Computed values

DFT-r2SCAN run on HfTiVN3 (P-3m1), Zr substituting for Ti, 25% Zr finished: D(E) averaged from about 0.4 eV below to about 0.4 eV above EF = 0.510 states/eV per atom